Simulation summary

When a NbNiGe(010) slab in Pnma, No. 62 (3.7 Å thick layer) is calculated with HSE06, the work function is 4.42 eV.
We ran LDA on a (110) film of Hf2NbGa (about 7 Å thick) and found that its work function is 4.63 eV.
We ran rVV10 on a freestanding sheet of Pd5SnTe2 in I4/mmm, No. 139 (1-layer) (remark: doubtful) and found that its work function is 4.49 eV.
When an Au3InAl(100) slab in P2_1/m, No. 11 (10.8 Å thick layer) is calculated with r2SCAN (remark: doubtful: the cells may differ in a second way, such as a distortion that only some of them made, so their differences needn't come from the stated change), the work function is 4.43 eV.
When an Y3Ni2Si2(100) slab in Immm, No. 71 (6.0 Å thick layer) is calculated with r2SCAN+rVV10, the work function is 3.54 eV.
We ran PBEsol on a Ni3AuZn2(110) slab in P4/mmm, No. 123 (5.9 Å thick layer) and found that its work function is 5.00 eV.
We ran r2SCAN+rVV10 on a Ca2Au6Sb(10-10) slab in P-3m1, No. 164 (11.0 Å thick layer) and found that its work function is 3.89 eV.
We ran HSE06 on the (10-10) surface of TaMoAs2 in P-3m1 (5.7 Å film) and found that its work function is 4.69 eV.
When a WIr2In(110) slab in P4/mmm, No. 123 (16.1 Å thick layer) is calculated with HSE12, the work function is 4.67 eV.
We ran HSE06 on a (010) slab of VRh5 (thickness ≈ 11 Å) and found that its work function is 4.61 eV.
We ran r2SCAN+SOC on a ScHfAg(001) slab in Pnma, No. 62 (18.1 Å thick layer) and found that its work function is 3.80 eV.
When a (100) slab of V6Mo (approximately 9 Å thick, {332} in cubic notation, with niobium replacing the outermost vanadium) is calculated with BEEF-vdW, the work function is 3.84 eV.
We ran r2SCAN+SOC on a BaZn2Sb2(100) slab in P4/nmm, No. 129 (5.0 Å thick layer) and found that its work function is 3.94 eV.
When a (10-10) slab of Ca2RhZn3 (~9 Å thick, indexed on the ordered crystal's axes, outermost Ca replaced by Ba) is calculated with r2SCAN, the work function is 1.92 eV.
When a Rh3Al(100) slab in I4/mmm, No. 139 (3.8 Å thick layer) is calculated with LDA, the work function is 4.96 eV.
When a (110) slab of yttrium disilicide (t ≈ 8 Å, outermost Y atoms replaced with Sc) is calculated with rev-vdW-DF2, the work function is 4.20 eV.